Calculated properties

Task: estimate the r2SCAN+rVV10 result for atomic H adsorbed on clean Pt(111) (surface coverage 0.94 /nm²) (remark: this method missed its lab check; the program warned about an electronic state).
Answer: adsorption energy (negative if bound) -2.92 eV and adsorption energy (against half a free H2 molecule) -0.58 eV

Task: estimate the HSE06-D3//r2SCAN+rVV10 result for HfCl4 adsorbed on the amorphous Ta2O5 surface carrying 4.7 OH per square nanometre (not dissociated, surface concentration 0.79E14 cm-2) (remark: not checked against measurements; distant slab atoms move, so it may depend on the cell's size; one small patch, and a learned potential made the glass; the surface is metastable, as it has a lower form).
Answer: adsorption energy (negative if bound) -2.34 eV

Q: What does ωB97M-V//r2SCAN+rVV10 give for Cl adatom on OH/H-terminated Si(100)-(2×1) (one of each per dimer, all OH on the same side of the row) (surface coverage 0.85 /nm²) (remark: not checked against measurements; a bond of the surface opens)?
A: The adsorption energy (negative if bound) is -2.07 eV and the adsorption energy (against half a free Cl2 molecule) is -0.81 eV.

Q: What does r2SCAN+rVV10//rev-vdW-DF2 give for N2 adsorbed on the Co (0001) facet (remark: the same calculation in rev-vdW-DF2 missed its lab check)?
A: The adsorption energy (negative if bound) is -0.59 eV and the formation energy (against NH3(g) and H2(g)) is 1.40 eV.

Task: estimate the RPBE-D3//r2SCAN+rVV10 result for CF2 adsorbate on a fluorinated wurtzite-type ZnO(10-10) slab, 11.9 F atoms/nm² (not dissociated, surface concentration 0.75E14 cm-2) (remark: not checked against measurements; the surface is metastable, as it has a lower form; at best metastable, as a reacted form is lower in r2SCAN+rVV10; a bond of the surface opens).
Answer: adsorption energy (negative if bound) -1.15 eV

Task: estimate the rev-vdW-DF2//r2SCAN+rVV10 result for BuPO3H2 adsorbed on amorphous HfO2 with 6.7 OH per nm² (not dissociated, surface concentration 0.42E14 cm-2) (remark: not checked against measurements; one small patch, and a learned potential made the glass; at best metastable, as a reacted form is lower in r2SCAN+rVV10).
Answer: adsorption energy (negative if bound) -1.76 eV

Task: estimate the r2SCAN+rVV10//rev-vdW-DF2 result for MoF4 adsorbed on Mo(110) (remark: the same calculation in rev-vdW-DF2 missed its lab check).
Answer: adsorption energy (negative if bound) -4.50 eV and formation energy (against Mo(s), HF(g) and H2(g)) -4.50 eV

Q: What does rev-vdW-DF2//r2SCAN+rVV10 give for adsorbed H2O2 on an unsupported MoS2 monolayer (not dissociated, surface concentration 0.72E14 cm-2) (remark: not checked against measurements)?
A: The adsorption energy (negative if bound) is -0.20 eV.